Simulation summary

r²SCAN run on CuAl2 (space group I4/mcm), O-S pair (interstitial O and interstitial S), θ phase structure, 96-site supercell, 4.91 Å apart, sharing no host neighbours, O beside 4 Al, S beside 4 Al (remark: leaves out electrons at density maxima between the atoms) finished: q_Bader(O) = -1.83 e, q_Bader(S) = -1.82 e
HSE06-D3(BJ)//r2SCAN+rVV10 run on fluorinated wz-ZnO(10-10), 11.9 F nm⁻², ligand transfer F* + WCl6 → Cl* + WFCl5, which hands Cl to a top Zn atom (originally bonded to 4 F and 1 O), surface area of 1.34 nm² per cell (remark: r2SCAN+rVV10 missed its lab check on barriers; the surface is metastable, as it has a lower form) finished: E(TS) − E(adsorbed state) = 0.57 eV, E_TS − E_separated reactants = -0.12 eV, energy barrier of the back reaction from the adsorbed products = 0.83 eV, overall barrier including desorption (largest rise from any state to a later one) = 0.57 eV
r2SCAN on r2SCAN+rVV10 geometries run on clean (0001) surface of β-Si3N4, surface N atom (bonded to 2 Si, and to C of the adsorbate; 0.2 Å below the adsorbate-free surface's top heavy atom) beside reacted hexafluorobutadiene (split into C2F3 (on N and Si), C2F2 (on N and Si) and F (on Si)), at a coverage of 0.67/nm² (remark: the surface is metastable, as it has a lower form; other products may be lower; less sure, as electrons probably drifted into a level that the hole pulls down) finished: Bader charge of N with the core hole (hole charge included) = -1.50 e
r2SCAN ΔSCF on r2SCAN+rVV10 geometries run on uncovered (111) face of iridium, Br atom (bonded to Ti, and to Ir of the surface; one of 3 alike) of intact adsorbed TiBr4, at a coverage of 0.98/nm² (remark: not checked against measurements) finished: ΔBE(Br 3d5/2) vs. Br bonded to Ti in TiBr4(g) (adsorbate-free surface work function Φ added) = -1.91 eV, Br 3d5/2 BE shift, initial-state part (adsorbate-free surface WF added, reference: Br bonded to Ti in gas-phase TiBr4) = 0.51 eV, Br 3d5/2 BE shift due to final-state effects, referenced to Br bound to Ti in TiBr4 vapor (WF of the adsorbate-free surface added to the BE) = -2.42 eV
PBEsol ΔSCF on r2SCAN+rVV10 geometries run on amorphous HfO2 surface with OH at an areal density of 6.7 nm⁻², Cl atom (in Cl4Ta; bonded to Ta; one of 2 alike) of the adsorbed product of the step O-H* + TaCl5 → O-TaCl4* + HCl, at a coverage of 0.84/nm² (remark: its lab check passed, but had no case like this; one small patch, and a learned potential made the glass; the product may have lower forms) finished: Cl 2p3/2 binding energy (referenced to the vacuum level of the adsorbate-free surface, calibrated to one measured line) = 203.44 eV
transition-state theory on r2SCAN+rVV10 run on α-cristobalite SiO2(101) with 4.9 single silanols per nm², reaction O-AlMeCl* + H2O → O-AlMe(OH)* + HCl (co-reactant's ligand exchange; following O-H* + AlMe2Cl → O-AlMeCl* + CH4; the grafted Al is bonded to one O and one OH of the surface), 1.63 nm² cell (remark: this method missed its lab check on barriers; a higher saddle may lie on the way) finished: lg(r/s⁻¹) per vacant site for reaction from the gas phase at 300 °C and 1 Torr = 0.0, lg(r/s⁻¹) per vacant site for reaction from the gas phase at 400 °C and 1 Torr = 0.3, base-10 logarithm of the forward reaction rate constant (s⁻¹) from the adsorbed complex at 100 °C = -4.6, base-10 logarithm of the forward reaction rate constant (s⁻¹) from the adsorbed complex at 200 °C = -0.9, base-10 logarithm of the forward reaction rate constant (s⁻¹) from the adsorbed complex at 300 °C = 1.4, base-10 logarithm of the forward reaction rate constant (s⁻¹) from the adsorbed complex at 400 °C = 3.0
r2SCAN on HSE06 geometries run on GaN, phosphorus replacing nitrogen complexed with lithium replacing gallium, charge -1, spin 1/2, about C3v symmetry, nucleus: Ga with 4 N at 1.90 to 1.97 Å and 1 Li at 2.69 Å, 4.7 Å from the atom with the most spin, mean of 3 alike finished: nuclear quadrupole coupling constant (NQCC) of gallium-69 = -10.3 MHz, integrated spin magnetization in the atom's Voronoi volume = 0.005 electrons
r2SCAN on HSE06 geometries run on monoclinic Ga2O3, vanadium replacing gallium, charge +1, spin 1/2, on the Ga site with 6 O at a mean 2.00 Å, about Cs symmetry, nucleus: V with 6 O at 1.87 to 2.07 Å, part of the defect and with the most spin (remark: not checked against measurements) finished: eQV_zz/h (⁵¹V) = -6.58 MHz
r2SCAN ΔSCF on r2SCAN+rVV10 geometries run on clean cubic TaN(100) in a distorted geometry, N atom (bonded to 2 C and Sn; N-C 1.43 to 1.44 Å, N-Sn 2.13 Å) of intact adsorbed Sn(NMe2)4, at a coverage of 0.65/nm² (remark: not checked against measurements; the thin slab distorts; the surface is metastable, as it has a lower form; the slab is probably too thin, so it may be 0.4 eV off; at best metastable, as a reacted form is lower) finished: Fermi-referenced nitrogen 1s binding energy plus the adsorbate-free surface's work function, minus the 1s binding energy of nitrogen bonded to 2 C and Sn in gaseous Sn(NMe2)4 = -1.29 eV, N 1s initial-state CLS (vs. N bonded to 2 C and Sn in gas-phase TDMASn, adsorbate-free surface work function added) = 0.78 eV, final-state (screening) part of the N 1s shift (relative to N bonded to 2 C and Sn in gaseous Sn(NMe2)4, after adding the adsorbate-free surface's work function) = -2.07 eV
LDA on r2SCAN+rVV10 geometries run on a free-standing (001) film of 6 cation layers cut from monoclinic (P21/c) Hf0.5Zr0.5O2, Hf and Zr in alternate planes, 2×1 cell, bare, doped with 1 Ge for Hf per 53 Å² cell, dopants in the middle layers (remark: not checked against measurements; its sign can depend on which middle layer the dopants took) finished: vacuum-level step of the doped film minus that of the undoped film (each as the originally higher-level face minus the other) = 0.16 eV
r²SCAN run on cubic RuSi (space group Pm-3m), sheared along [-1-11] on (123), cell otherwise free to relax (remark: not checked against measurements; in r2SCAN an instability sets in before the peak) finished: engineering shear strain at peak shear stress = 21 %
HSE06 ΔSCF on r2SCAN geometries run on monoclinic ZrO2, interstitial fluorine atom complexed with calcium replacing zirconium, charge -3, atom: Ca with 7 O at 2.25 to 2.48 Å and 1 F at 2.47 Å, part of the defect (remark: such values missed their lab check, which had only other elements) finished: Ca 2p XPS chemical shift vs. Ca on the Zr site (q = -2) = 0.24 eV
optB88-vdW//rev-vdW-DF2 run on the reaction SiHCl3* → SiHCl2* + Cl* on Si-terminated IrSi(011) (axes b < a < c) precovered with 7.6 Cl per nm², 1.57 nm² cell (remark: the same calculation in rev-vdW-DF2 missed its lab check on clean surfaces' barriers; the layer rearranges into a higher form than its reference, and a lower one may exist; the clean surface's value is doubtful) finished: ΔE_a,app (covered − clean), with gas-phase reference states = 1.89 eV
HSE06 run on bixbyite Dy2O3, lithium replacing dysprosium, Wyckoff 8a site with 6 O neighbours, mean distance 2.28 Å, chemical potentials set to the elemental phases (remark: the guest's 4f shell is frozen; not checked against measurements) finished: ΔH_f (E_F = E_VBM + E_g/2) = 6.41 eV, most stable charge state with the Fermi level at midgap = -2 e, formation energy in the -2 charge state with the Fermi level at the valence band maximum = 11.88 eV
transition-state theory with Eckart tunneling on ωB97M-V//ωB97X-D3(BJ) run on gas-phase silylation reaction Ti(CH3)Cl3 + SiHCl3 → Ti(SiCl3)(CH3)Cl2 + HCl (remark: not checked against measurements) finished: log10 of the bimolecular rate constant in cm³/(molecule·s) at 100 °C (high-pressure limit) = -43.0, log10 of the bimolecular rate constant in cm³/(molecule·s) at 200 °C (high-pressure limit) = -37.1, log10 of the bimolecular rate constant in cm³/(molecule·s) at 300 °C (high-pressure limit) = -33.3, log10 of the bimolecular rate constant in cm³/(molecule·s) at 400 °C (high-pressure limit) = -30.5
r²SCAN run on Cu (space group Fm-3m), free-standing 1.14 nm thick (110) film, 9 atomic layers, with 5.5 N atoms/nm² adsorbed in an ordered layer on the top face (remark: the adsorbed layer is unstable against desorbing as molecules) finished: vertical distance of nitrogen above the slab's uppermost atom = 0.23 Å, shortest N–Cu adsorbate–substrate distance = 1.85 Å